DFT results

[r²SCAN+rVV10] orthorhombic SnLi4S4 in I222, no. 23: net magnetization = 0.00 μ_B/atom